First-principles data

## reaction Pt(acac)* + H* → Pt* + Hacac* on Si-terminated PtSi(011) (axes b < a < c), Hacac: acetylacetone (enol), acac: acetylacetonate
r2SCAN+rVV10//rev-vdW-DF2 results
remark: this method puts whole depositions too far uphill
reaction energy (each species adsorbed separately): 1.20 eV

## β-Si3N4(0001) with 6.0 NH2 and 6.0 NH per nm², etch step (*N)ZrF3 + HF(g) → *NH + ZrF4(g) (HF breaking the last Zr-N back bond; once the site has reacted with 2 HF; Zr in place of the reacting Si atom; the site also has a dative bond to *NH2), 1.50 nm² cell
RPBE//r2SCAN+rVV10 results
remark: not checked against measurements
reaction energy (from the separated reactants to the separated products): -0.70 eV
reaction energy (from the separated reactants to the adsorbed products, before desorption): -1.05 eV
desorption energy of the gaseous product: 0.34 eV

## Ru(0001) surface reaction AlH₂(N(CH₃)₃) → AlH₂ + N(CH₃)₃ (all species adsorbed)
RPBE//rev-vdW-DF2 results
remark: this method puts whole depositions too far uphill
reaction energy (each species adsorbed separately): 0.98 eV

## the reaction Mo(EtCp)2* → Mo(cyclo[C(CHCH3)CHCHCHCH])(EtCp)* + H* on Mo(110)
r2SCAN+rVV10//rev-vdW-DF2 results
remark: this method puts whole depositions too far uphill
reaction energy (each species adsorbed separately): -0.62 eV

## dissociation of adsorbed CH₃N(CH₂)CH₂C(CH₂)O into adsorbed CH₂N(CH₂)CH₂C(CH₂)O and H on Cu(111)
r2SCAN+rVV10//rev-vdW-DF2 results
remark: not checked against measurements
reaction energy (each species adsorbed separately): 0.74 eV

## decomposition of adsorbed BHOC(CF₃)(CHC(CF₃)(O)) to adsorbed hfac and BH on Ir(211), hfac: hexafluoroacetylacetonate
rev-vdW-DF2 results
remark: not checked against measurements
reaction energy (each species adsorbed separately): -0.32 eV

## surface reaction NH₃* + Cl* ⟶ NH₂* + HCl* on the Co/Si-terminated CoSi(100) slab
r2SCAN+rVV10//rev-vdW-DF2 results
remark: not checked against measurements; the energy of spin polarization is rev-vdW-DF2's; the slab's lower magnetic state isn't used
reaction energy (each species adsorbed separately): 1.04 eV

## the reaction N2* → 2 N* on W(110)
rev-vdW-DF2 results
remark: not checked against measurements
reaction energy (each species adsorbed separately): -2.17 eV

## the reaction Ta(CH3)2* → Ta(CH3)* + CH3* on Si-terminated TaSi2(10-12)
RPBE//rev-vdW-DF2 results
remark: this method puts whole depositions too far uphill
reaction energy (each species adsorbed separately): -0.54 eV

## reaction Ti(C2H4)CpCl2* → TiCpCl2* + C2H4* on Al-terminated Al3Ti(110)
rev-vdW-DF2 results
remark: this method puts whole depositions too far uphill
reaction energy (each species adsorbed separately): -0.57 eV

## cleavage of adsorbed CH₃O into adsorbed CH₃ and one O adatom on the Si-terminated (021) face of TiSi₂ in the C49 structure (lattice constants ordered a < c < b)
r2SCAN+rVV10//rev-vdW-DF2 results
remark: not checked against measurements
reaction energy (each species adsorbed separately): -1.23 eV

## the reaction CH3NC(CH3)N* → CH3CNCH3* + N* on Sc/Si-terminated ScSi(010) (axes c < a < b)
RPBE//rev-vdW-DF2 results
remark: not checked against measurements; the program warned about an electronic state
reaction energy (each species adsorbed separately): 0.85 eV

## the reaction Hf(N(CH3)2)(NH3)* → Hf(HN(CH3)2)(NH2)* on Hf/N-terminated HfN(100)
rev-vdW-DF2 results
remark: this method puts whole depositions too far uphill; the program warned about an electronic state
reaction energy (each species adsorbed separately): -0.10 eV

## amorphous WO₃ with 4.1 × 10¹⁴ OH/cm² (model of W native oxide), reaction Ru(C6H6)(chd) → C12H13Ru* + H* (by C-H scission; Ru(C6H6)(chd) = (benzene)(1,3-cyclohexadiene)ruthenium), 1.46 nm² cell
rev-vdW-DF2//r2SCAN+rVV10 results
remark: not checked against measurements; one patch of a glass that a learned potential made
reaction energy (from the separated reactants to the adsorbed products): 0.12 eV

## reaction MoO2Cl2* + Si* → MoO2Cl* + SiCl* on Si-terminated tetragonal MoSi2(112) precovered with 12.1 O per nm², 1.24 nm² cell
rev-vdW-DF2 results
remark: this method puts whole depositions too far uphill; the surface itself rearranges; an adsorbed state may be short-lived; it may split as it lands; the layer rearranges into a higher form than its reference, and a lower one may exist; the layer rearranges into a lower form than its reference; the layer has a lower arrangement that the search missed; may include a further rebuilding of the surface
reaction energy (each species adsorbed separately): 0.28 eV

## amorphous SiO₂ with a methylated surface, used as a model of SiOCH, having 2.8 Si-CH₃ and 1.4 OH per square nanometer, reaction [C5H7O2]* + MoO2Cl2 → Cl* + [C5H7O2]MoO2Cl* at a full inhibitor layer of acetylacetone (enol) (bound by Hacac + OH* → C5H7O2* + H2O; 0.7 per nm²), 1.45 nm² cell
ωB97M-V//r2SCAN+rVV10 results
remark: not checked against measurements; one patch of a glass that a learned potential made; the slab may have a lower form
reaction energy (from the separated reactants to the adsorbed products): 0.86 eV

## dissociation of Ta(NH₂)F₄* into Ta(NH)F₄* and H* on N-terminated ε-TaN(10-11)
optB88-vdW//rev-vdW-DF2 results
remark: this method puts whole depositions too far uphill
reaction energy (each species adsorbed separately): -0.92 eV

## splitting of an adsorbed O₂ molecule into 2 O adatoms on Pt(111)
RPBE//rev-vdW-DF2 results
remark: not checked against measurements
reaction energy (each species adsorbed separately): -1.62 eV

## the reaction Ni(tmeda)(C2H5)Cl* → Ni(tmeda)Cl* + C2H5* on Al/Ni-terminated NiAl(110), tmeda: tetramethylethylenediamine
r2SCAN+rVV10//rev-vdW-DF2 results
remark: this method puts whole depositions too far uphill
reaction energy (each species adsorbed separately): -0.72 eV

## dissociation of adsorbed CH₃N(CH₂)CH₃ into adsorbed CH₃N(CH₂)CH₂ and H on Ni(111)
r2SCAN+rVV10//rev-vdW-DF2 results
remark: not checked against measurements
reaction energy (each species adsorbed separately): 0.03 eV

## otherwise H-covered Si(110), reaction I* + H* → HI(g) (recombinative desorption) at two bonded surface atoms (Ge-I and Ge-H), 1.25 nm² cell
rev-vdW-DF2//r2SCAN+rVV10 results
remark: not checked against measurements
reaction energy (to the separated products): 2.10 eV
reaction energy (to the adsorbed products, before desorption): 1.71 eV
desorption energy of the gaseous product: 0.39 eV

## reaction SiN* → N* + Si* on Ru/Si-terminated CsCl-type RuSi(110)
rev-vdW-DF2 results
remark: not checked against measurements
reaction energy (each species adsorbed separately): 0.66 eV

## H-covered Ge0.875Sn0.125(001)-2×1, strained to the lattice of Ge (−1.9%), reaction H* + H* → H2(g) (recombinative desorption) at neighbouring atoms of two dimers in one row (Ge-H and Ge-H), 2.56 nm² cell
r2SCAN+rVV10 results
remark: not checked against measurements; one random arrangement of the alloy
reaction energy (to the separated products): 1.50 eV
reaction energy (to the adsorbed products, before desorption): 1.42 eV
desorption energy of the gaseous product: 0.07 eV

## Re(0001) whose terrace holds 1.0 O atoms per nm², etch step *ReO2 + *O → ReO3(g) (the Re is an adatom, and takes O from the terrace), 1.05 nm² cell
r2SCAN+rVV10 results
remark: not checked against measurements; the open-shell product is less sure
reaction energy (to the separated products): 5.66 eV
desorption energy of the gaseous product: 4.85 eV
desorption energy of the gaseous product (from its lowest adsorbed form found): 4.90 eV